crystal  symmetry  system  functional  remark  result
cadmium chloride (CdCl2)  R-3m, rhombohedral  two-dimensional crystal, N = 2 layers  SCAN  doubtful  harmonic mean of the directional hole effective masses 1.116 m₀
SnGeSi2O8  C2, monoclinic  -  DFT-PBEsol  -  harmonic mean of the directional hole effective masses 3.395 m₀; G_Hill 21.52 GPa; Hill-averaged Young's modulus 42.32 GPa; highest Γ-point phonon frequency of the simulation cell 1073 1/cm; GeSiO4–SnSiO4 mixing energy (C2221 endmembers as reference) 0.717 meV atom⁻¹; Poisson's ratio (Voigt–Reuss–Hill average) -0.017
YLuTa2O8  P2, monoclinic  -  DFT-r2SCAN  -  harmonic mean of the directional hole effective masses 3.347 m₀
Ti4Ni4SiGe3  P-43m, cubic  -  DFT-PBEsol  doubtful  harmonic mean of the directional hole effective masses 0.914 m₀